## Cu2O(100) with 5.6 bridging OH per nm² (a model of copper's native oxide), reaction [C5H7O2]* + Ru(tmm)(CO)3 → [C5H7O2]Ru(tmm)(CO)2* + CO (Ru(tmm)(CO)3 = tricarbonyl(trimethylenemethane)ruthenium) at a full inhibitor layer of acetylacetone (enol) (bound by Hacac + OH* → C5H7O2* + H2O; 2.8 per nm²), 1.43 nm² cell
HSE06-D3(BJ)//r²SCAN+rVV10 results
remark: not checked against measurements; an unconfirmed saddle
transition-state energy relative to the separated reactants: 1.81 eV
surface reaction barrier starting from the adsorbed state: 2.25 eV

## InGaZnO4 (amorphous, quench rate = 3 K/ps), O atom (bonded to 1 In, 2 Ga and 1 Zn; 3.24 Å from the defect) at interstitial H (charge -1; as H on metal; nearest metals Zn at 1.7 Å, Zn at 1.9 Å, In at 2.2 Å, Ga at 2.7 Å and Ga at 3.1 Å)
r2SCAN results
remark: not checked against measurements; a learned potential made the glass; usually not the lowest form at this charge; includes a lasting rearrangement of the glass; without the cell's charged background, about 0.2 eV higher per unit of positive charge; with the core hole its sign may differ
initial-state O 1s core-level binding energy shift relative to the O average in the defect-free film: 0.15 eV
defect-induced initial-state shift in the O 1s binding energy of the same atom: 0.10 eV